First-principles data

Mo$_4$ZrHfN$_6$ (P312) was studied in r2SCAN, where its cell length a equals 5.059 Å, its c lattice constant equals 5.751 Å, its volumetric mass density equals 9.609 g/cm3, its average nearest-neighbor distance ⟨d$_{NN}$⟩ equals 2.198 Å, its smallest first-neighbour distance of zirconium equals 2.255 Å and its longest Zr bond length in the first coordination shell equals 2.255 Å.